First-principles data

| Crystal | Symmetry | System | Functional | DOS near E_F (about ±0.4 eV) [states/eV per atom] | Strain-induced change in total energy [meV/atom] | Mean in-plane stress σ_∥ (positive = tensile) [GPa] |
|---|---|---|---|---|---|---|
| monoclinic ZrTaNb4N6 | C2/m, No. 12 | biaxially strained by +2% in the (100) plane, cell otherwise fixed | DFT-r2SCAN | 0.297 | 17.59 | 12.62 |